Calculated properties

compound & symmetry & case & method & remark & result \\
\hline
rhombohedral lanthanum aluminate & - & H-N pair (H$_{\mathrm{i}}$–N$_{\mathrm{O}}$), charge 0, atom: Al with 5 O at 1.88 to 1.93 Å and 1 N at 1.96 Å, 2.0 Å from the defect & r2SCAN & - & net Bader charge on Al in the ground state 2.51 e; shift in the QTAIM atomic charge of Al from its value in the defect-free crystal -0.01 e \\
aluminum interstitial in amorphous Ge$_2$As$_3$Se$_5$ & - & in the +1 charge state, mean over the most stable site of each cell & r2SCAN & a learned potential made the glass; the guest binds to a flaw of the glass in some cells & Bader charge on the Al atom 2.16 e; net magnetic moment (spin) 0.0 μ_B \\
Ni2Si & Pnma & Al migration by the vacancy mechanism, on Ni's site, paired with a vacancy of Ni, axes b < a < c & r2SCAN & - & QTAIM (Bader) net atomic charge of Al at the saddle point 2.22 e; transition-state aluminum magnetic moment 0 μ_B; relaxation volume at the saddle point 3.2 Å³; minimum Al-Ni distance at the transition state 2.39 Å; minimum Al-Si distance at the transition state 2.51 Å \\
Al(111) (clean surface) & - & surface Al atom (bonded to 8 Al, and to O of the adsorbate; level with the adsorbate-free surface's top heavy atom; one of 2 alike) beside the adsorbed product of the step OMe* → O* + CH3* (earlier: OMe is adsorbed alone), adsorption density 0.91 nm⁻² & r2SCAN on r2SCAN+rVV10 geometries & the product may have lower forms & net Bader charge of the aluminum atom in the ground state 0.70 e; Bader atomic charge q(Al) in the core-hole final state, hole charge counted -0.51 e \\
Ru & P63/mmc & cleavage through a sheet of Al on Ru sites in the (0001) plane, 5.26 Al per nm² or 1 per 3 primitive cells of the plane, neutral cell, cut between atomic planes 2.13 Å apart, with Al on the relaxed surface after cleaving & r2SCAN & - & Bader charge on Al 1.46 e; closest Al-Ru contact 2.709 Å; height h_Al above the highest host surface atom 0.16 Å \\